{"compound": "KRb5Au2Br4", "space_group": "C2/m", "method": "HSE06", "remark": "doubtful", "electron band mass [mₑ]": 0.71}
{"compound": "orthorhombic Mg2BeSeTe2", "space_group": "Imm2, No. 44", "method": "PBEsol", "electron band mass [mₑ]": 0.41}